Simulation summary

r²SCAN+rVV10 predicts that a surface Hf atom (bonded to 4 O, and to F of the adsorbate; 0.6 Å below the adsorbate-free surface's top heavy atom) beside reacted MoF6 (split into F4Mo (on Hf and O) and 2 × F (on Hf)) on bare monoclinic-phase HfO$_2$ (001) substrate (surface coverage 0.95 nm⁻²) (remark: the surface is metastable, as it has a lower form; other products may be lower) has a shortest Hf–O bond of 1.87 Å, a maximum Hf–O bond length of 2.29 Å and a Hf–F bond length to the adsorbate of 1.93 Å.